Compound; Symmetry; System; Functional; Remark; Line energy of an isolated step (extrapolated from terraces 4.3 to 12.0 Å wide) [meV/Å]
titanium mononitride; Fm-3m; A step, running along a close-packed direction and exposing a square microfacet, on N-terminated (111) terraces, no reconstruction, monolayer-high; RPBE on rescaled PBEsol geometries; "the same calculation in r2SCAN+rVV10 missed its lab check; a single point with large forces left, so relaxing it would change the energy; the unreconstructed terrace may be unstable against steps"; -282.2